First-principles data

With r2SCAN meta-GGA, we obtain for an O atom (bonded to 2 In and 1 Zn; to 3 In and 1 Zn without the defect; 2.68 Å from the defect) at interstitial H (charge -1; as H on metal; nearest metals In at 1.8 Å, In at 1.9 Å, Zn at 2.8 Å, Zn at 3.0 Å and Zn at 3.3 Å) in low-density a-InGaZnO₄ model with ρ = 5.24 g·cm⁻³ (remark: not checked against measurements; a learned potential made the glass; usually not the lowest form at this charge; includes a lasting rearrangement of the glass; without the cell's charged background, about 0.2 eV higher per unit of positive charge; with the core hole its sign may differ) an initial-state O 1s binding energy relative to the average for oxygen in the defect-free film of -0.55 eV and an initial-state O 1s core-level shift (CLS) from the same atom's binding energy in the pristine structure of -0.36 eV.

Calculations on a Si antisite on the Hf site (Si_Hf) in tetragonal hafnium orthosilicate (HfSiO₄) (I4₁/amd) (charge +1, spin 1/2, about C1 symmetry, nucleus: Hf with 8 O at 2.06 to 2.52 Å, 2.15 Å from the atom with the most spin) with DD-PBE0 on HSE06 geometries (remark: a lower, rearranged state exists; the isotropic part lacks core polarization) yield a ¹⁷⁷Hf Fermi contact hyperfine interaction of -16.0 MHz and a ¹⁷⁷Hf anisotropic hyperfine parameter b (A∥ = a + 2b) of 0.32 MHz.

With rev-vdW-DF2, we obtain for few-layer WSe₂ (N = 4, stacking order AbA BcB AbA BcB) (stacking order: bottom → top, anions: uppercase) (remark: not checked against measurements) an energy of the valence band top measured from the vacuum level above of -5.126 eV and a CB edge position vs. top vacuum level of -4.026 eV.

Calculations on the gas-phase reaction Lu(OEt)3 → LuH(OEt)2 + MeCHO with ωB97M(2)//PBE0-D3(BJ) (remark: not checked against measurements; the saddle lies below the separated products) yield a one-step activation enthalpy at 298 K of 128.1 kJ/mol.

With PBE0-D3(BJ), we obtain for the gas-phase reaction Pd(mmp)2 → Pd(mmp) + mmp (mmp: 1-methoxy-2-methyl-2-propoxo) a shortest Pd–O bond distance to the departing ligand in the reactant of 1.971 Å, a max. Pd-O bond length, leaving ligand in reactant of 2.042 Å, a total Wiberg-Mayer bond index to the leaving ligand of 0.80, a q_Bader(LG), reactant (LG = leaving group) of -0.46 e and an electronic dissociation energy with fragments kept at their geometries in the reactant of 356 kJ/mol.

Calculations on the decomposition of adsorbed SiOC(CF₃)(CHC(CF₃)(O)) to adsorbed hexafluoroacetylacetonate and an adsorbed silicon atom on Rh(111) (hfac: hexafluoroacetylacetonate) with RPBE//rev-vdW-DF2 (remark: not checked against measurements) yield a ΔE_rxn (species adsorbed separately) of 0.35 eV.

Calculations on an O atom (bonded to 3 In; 1.64 Å from the defect) at interstitial H (charge +1; as a hydroxyl; nearest metals In at 2.5 Å, In at 2.5 Å, In at 2.7 Å, In at 2.8 Å and In at 2.9 Å) in amorphous In₂O₃ with r2SCAN meta-GGA (remark: such values missed their lab check; a learned potential made the glass) yield a nuclear quadrupole coupling constant C_Q of ¹⁷O of 3.72 MHz and an asymmetry parameter of the nuclear quadrupole interaction of 0.68.

With r2SCAN+rVV10//rev-vdW-DF2, we obtain for the reaction Ru(CH3CH)Cp(CO)2* → RuCp(CO)2* + CH3CH* on Ru(10-15) (remark: the same calculation in rev-vdW-DF2 missed its lab check) an E_a from the adsorbed reactant of 0.00 eV.

Calculations on a rearranged form of fluorinated monoclinic HfO2(-111), with F, after replacing 3.1 O per nm² by 2 F each (1.31 nm² cell) with r2SCAN+rVV10 (remark: a rebuilt layer, which a real surface needn't reach) yield a valence band maximum of the slab's upper half relative to vacuum of -9.95 eV and an E_LUMO − E_vac for the upper half of the slab of -4.31 eV.

With LAK on r2SCAN geometries, we obtain for an O atom (bonded to 2 In and 1 Ga; 3.70 Å from the defect) at interstitial H (charge -1; as a hydroxyl; nearest metals In at 2.7 Å, In at 2.7 Å, In at 2.9 Å, In at 3.0 Å and Ga at 3.0 Å) in a-In–Ga–Zn–O with cation ratio In:Ga:Zn = 3:1:1 (remark: such values missed their lab check; a learned potential made the glass; metals trap two of the electrons, and in HSE06 such forms are almost never as stable as charge +1) a nuclear quadrupole coupling constant C_Q of ¹⁷O of 5.07 MHz.

Calculations on a Zn atom (bonded to 4 O; to 5 O without the defect; 2.38 Å from the defect) at an O vacancy (charge +2; the missing O was bonded to 1 In, 1 Ga and 2 Zn; nearest metals Zn at 2.4 Å, Zn at 2.4 Å, Ga at 2.6 Å, Zn at 3.3 Å and Ga at 3.4 Å) in amorphous In-Ga-Zn oxide (In:Ga:Zn = 1:1:2) with LAK on r2SCAN geometries (remark: such values missed their lab check; a learned potential made the glass; includes a lasting rearrangement of the glass) yield a C_Q(⁶⁷Zn) of -23.2 MHz.

Calculations on the etch step *AlCl + *Cl → AlCl2(g) (the Al is an adatom, and takes Cl from the terrace) on (110) surface of NiAl with 1.1 terrace Cl per nm² (periodic surface cell, 0.92 nm² in area) with r2SCAN+rVV10 (remark: the open-shell product is less sure) yield a zero-point energy correction to the reaction energy, products separated of -0.04 eV.

Calculations on the reaction Ru(tmm)(CO)3 → Ru(tmm)(CO)2* + CO* (Ru(tmm)(CO)3 = tricarbonyl(trimethylenemethane)ruthenium) at a full inhibitor layer of butylphosphonic acid (bound by BuPO3H2 → PC4H10O3* + ½ H2; 5.6 per nm²), less one molecule per cell, on clean TiN(100) (at a gas pressure of 10 Pa, in a 1.78 nm² simulation cell) with transition-state theory on optB88-vdW//r2SCAN+rVV10 (remark: not checked against measurements; from a constrained structure, not a true saddle; the final products' energy is unknown; with estimated vibrations) yield a log10(net TOF / s⁻¹) at 150 °C, without competing reactions of -42.1, a log10(net TOF / s⁻¹) at 250 °C, without competing reactions of -34.5 and a log10(net TOF / s⁻¹) at 350 °C, without competing reactions of -29.3.

Calculations on the gas-phase reaction LaF → La + F with ωB97M(2)//PBE0-D3(BJ) (remark: not checked against measurements; spin-orbit coupling is treated only roughly; a ground state's spin is unsure) yield an enthalpy of bond dissociation at 298 K of 651.5 kJ/mol.

Calculations on an O atom (neighbours Ga at 1.83 Å (which has 4 O), Ga at 1.87 Å (4 O), In at 2.09 Å (5 O)) in amorphous In-Ga-O with In:Ga = 1:1 (sample 3, generated by quenching, no defect introduced, smeared by 1 eV, energy axis anchored to the peak position measured for ZnO) with LAK with a full core hole on r2SCAN geometries (remark: not checked against measurements; a learned potential made the glass) yield an oxygen K-edge photoabsorption cross section at peak 1 of 3 of 1.14 Mb, a peak absorption cross section at the oxygen K edge (2nd peak out of 3) of 1.29 Mb and an O K-edge absorption cross section at the 3rd of 3 peaks of 0.34 Mb.

With LAK on r2SCAN geometries, we obtain for a Ga atom (neighbours O at 1.79, 1.83 and 1.86 Å; nearest metal Zn at 2.78 Å; 1.91 Å from the defect) with the most spin in its sphere at an O vacancy (charge +1; the missing O was bonded to 1 Ga and 2 Zn; nearest metals Zn at 1.7 Å, Ga at 1.9 Å, Zn at 2.1 Å, Ga at 3.1 Å and Ga at 3.4 Å) in amorphous Ga-Zn oxide (Ga:Zn = 1:1) (remark: not checked against measurements; a learned potential made the glass; the isotropic part lacks core polarization; this form is never the stable one in HSE06) an a_iso for ⁶⁹Ga of 1081 MHz, a ⁶⁹Ga principal HFCC (smallest in magnitude) of 1013 MHz, a ⁶⁹Ga hyperfine principal value (intermediate in magnitude) of 1013 MHz and a gallium-69 principal hyperfine parameter A of largest magnitude of 1218 MHz.

Calculations on gaseous Mo(O)EtCl⁻ (doublet, rearranged, anion of: chloro(ethyl)oxomolybdenum) with ωB97X-D3(BJ) yield an energy of zero-point vibrations of 1.735 eV.

With PBEsol on r2SCAN geometries, we obtain for Cu solute atom at an Zn lattice site near the I1 SF on (0001) of hexagonal zinc(II) oxide (ZnO) (P6₃mc) (in the q = -1 charge state) (remark: not checked against measurements; the charge may not stay on the guest) a dopant segregation energy at the site closest to the fault plane, taken from the side of the polar fault with the lower dopant energy, negative values meaning segregation is favored of 0.032 eV and a dopant segregation energy at the most favorable site near the fault, taken from the side of the polar fault with the lower dopant energy, negative values meaning segregation is favored of -0.013 eV.

With optB88-vdW//rev-vdW-DF2, we obtain for the reaction SiH2Cl* → SiHCl* + H* on Mo(110) (remark: the same calculation in rev-vdW-DF2 missed its lab check) an E_a from the adsorbed reactant of 0.13 eV.

With r2SCAN+rVV10, we obtain for a gain peak (mostly the antisymmetric stretch of H bonded to two Si) in the infrared difference spectrum (after less before, reacting groups only, field normal to the surface, 20 cm-1 line width) of the step Si2H6(g) → Si2H5* + H* (at the two atoms of one dimer (bare Si and bare Si)) on clean Si(001)-2×1 (2.4 nm² cell) (remark: not checked against measurements; this method's intensities are noisy on Si and Ge, and weak ones by twofold or more; the product may have lower forms) an integrated absorption intensity A gained per cell, as for one IR line of equal height of 110 km/mol.

With scalar-relativistic MP2, we obtain for the aluminum–argon neutral-atom pair in isolation (state: lowest found, energy reference: free atoms) (remark: not checked against measurements) a pair potential V(r) at r = 2.8 Å of 0.173 eV, a pair potential V(r) at r = 3 Å of 0.075 eV and a pair potential V(r) at r = 3.25 Å of 0.013 eV.

With r2SCAN ΔSCF on r2SCAN+rVV10 geometries, we obtain for a Ta atom (in Cl5Ta; bonded to 5 Cl, and to O of the surface) of reacted TaCl5 (inserted into a surface Si-O bond) on dried amorphous SiO₂ surface with strained, exposed Si and a free OH density of 1.4 nm⁻² (areal coverage of 0.69 per square nanometer) (remark: not checked against measurements; one small patch, and a learned potential made the glass; the surface is metastable, as it has a lower form; other products may be lower; less sure for a transition metal in a compound) a Ta 4f7/2 CLS relative to Ta coordinated to 5 Cl in an isolated TaCl₅ molecule of -1.08 eV, an initial-state component of the Ta 4f7/2 binding energy shift with respect to Ta coordinated by 5 Cl atoms in gaseous TaCl₅ of -0.30 eV and a final-state contribution to the Ta 4f7/2 core-level shift relative to Ta bonded to 5 Cl in gas-phase TaCl₅ of -0.78 eV.

With HSE06 (relaxed in HSE06), we obtain for O-site N in amorphous In-Zn mixed oxide ([In]:[Zn] = 1:3) (at an O site with original Zn–O bonds of 1.99 and 2.02 Å and In–O bonds of 2.13 and 2.30 Å) (remark: a learned potential made the glass; not checked against measurements, and a related check on crystals missed; the RPA puts such levels lower in energy; one site in one model) a transition level (-/+) below E_c of 1.17 eV.

With r2SCAN+rVV10, we obtain for Sn(NMe2)4 adsorbed on amorphous Si3N4 with 4.3 NH2 and 4.3 NH per nm² (molecular adsorption, coverage 0.86 nm⁻²) (remark: partly dissociated, with a bond stretched by over 18%; one small patch, and a learned potential made the glass; the surface is metastable, as it has a lower form; a bond of the surface opens) a surface distortion energy of 2.58 eV, an adsorbate deformation energy of 1.50 eV, an interaction term of the adsorption energy, with adsorbate and surface in their deformed geometries of -5.74 eV and a nonlocal dispersion contribution to the adsorption energy of -0.85 eV.

With r2SCAN+rVV10, we obtain for Sb adatom on a free-standing 1T-TiS₂ monolayer with a nearest-neighbour S divacancy across the layer, one vacancy in the top and one in the bottom face (at its adsorption site) (remark: this method missed its lab check) a distance from the sheet's mid-plane of 1.73 Å.

With PBEsol + Boltzmann transport with a constant mean free path, we obtain for orthorhombic RuSb (Pnma) (at the r2SCAN equilibrium geometry, lattice constants ordered b < a < c) (remark: not checked against measurements) a relative resistivity change in a transverse magnetic field (orbital effect, averaged over three axes, B times mean free path of 100 T nm) of 1.4 %, a relative resistivity change in a transverse magnetic field (orbital effect, averaged over three axes, B times mean free path of 1000 T nm) of 33 %, an orbital magnetoresistance with field parallel to current (average of three axes, B times mean free path = 100 T nm) of 0.66 % and an orbital magnetoresistance with field parallel to current (average of three axes, B times mean free path = 1000 T nm) of 16 %.

Calculations on a shorted capacitor of tetragonal (P4mm) KNbO3 (001) between Ag(001) electrodes (17 cation planes thick, ending in KO, fcc Ag strained to fit the film, abrupt single-domain model) with TASK on r2SCAN+rVV10 geometries (remark: the same calculation in HSE06 missed its lab check; sensitive to the k-mesh; carriers spilled into the film in r2SCAN+rVV10, so barriers and fields reflect a pinned band edge, not the interface) yield an electron SBH at the interface on the tail side of the polarization vector of 2.53 eV, an electron SBH at the interface on the head side of the polarization vector of 1.43 eV, a hole Schottky barrier height with polarization pointing away from the interface of -0.10 eV and a φ_Bp at the interface where P points from the film into the electrode of 1.00 eV.

With HSE06 + Boltzmann transport with a constant mean free path, we obtain for pyrite-type copper disulphide (at the r2SCAN equilibrium geometry) (remark: not checked against measurements) a relative resistivity change in a transverse magnetic field (orbital effect, averaged over three axes, B times mean free path of 100 T nm) of 0.62 %, a relative resistivity change in a transverse magnetic field (orbital effect, averaged over three axes, B times mean free path of 1000 T nm) of 18 %, an orbital magnetoresistance with field parallel to current (average of three axes, B times mean free path = 100 T nm) of 0.18 % and an orbital magnetoresistance with field parallel to current (average of three axes, B times mean free path = 1000 T nm) of 2.7 %.

With r2SCAN+rVV10//rev-vdW-DF2, we obtain for Ni–NO bond cleavage in adsorbed Ni(NO), giving Ni* + NO*, on Ni(111) (remark: the same calculation in rev-vdW-DF2 missed its lab check; a ligand is bound by another atom than usual) an E_a from the adsorbed reactant of 0.24 eV.

With DFT (PBEsol), we obtain for the GaN(101̄0)-supported Sb_5 cluster (bare support) (no chemical reaction with the support) (remark: the same calculation in r2SCAN+rVV10 missed its lab check; a larger cell may hold a lower, longer shape) an energy of the heaped or upright form less the flat-lying form of 1.03 eV.

Calculations on a 5-atom Ag cluster on bare InP(110) (lowest flat-lying form) with r2SCAN+rVV10 (remark: may include a change of the surface itself; the flat form isn't level) yield a smallest Ag-Ag separation within the cluster of 2.68 Å, a shortest distance to a surface P atom of 2.41 Å, a Bader net charge on the supported cluster (positive = electron-deficient) of 0.22 e, a Σm_Hirshfeld over the cluster atoms (spin only) of 0.0 μB and a metal–support adhesion energy of the whole cluster, with the free cluster held in its adsorbed shape (positive if bound) of 5.38 eV.

With B3LYP-D4/C-PCM, we obtain for the transition state in the aqueous cleavage of the Si-Si bond of SiH(SiH3)2-SiH3 (a cluster model of silicon) by H3PO4 (3 further explicit waters, etchant at 1 mol/L, direct path with no adduct; at this point: Si-O forms, Si-Si breaks and 2 H transfers) a Si–Si distance to the leaving group of 3.407 Å, an unsigned wavenumber of the imaginary mode of 209 1/cm, a forming Si–O bond distance of 1.738 Å and a ∠(incoming group···central atom–leaving group) of 176 degrees.